Calculations on a surface Zr atom (bonded to 6 O, and to F of the adsorbate; 1.6 Å below the adsorbate-free surface's top heavy atom; one of 2 alike) beside reacted ClF3 (split into ClF (on O and Zr) and 2 × F (on Zr)) on pristine ($\bar{1}$11) facet of m-ZrO$_{2}$ (θ = 0.75 nm⁻²) with HSE06 ΔSCF on r2SCAN+rVV10 geometries (remark: its lab check passed, but had no case like this; other products may be lower; less sure for a transition metal in a compound) yield a binding energy offset of the zirconium 3d5/2 photoemission peak from the substrate's own peak of 0.08 eV.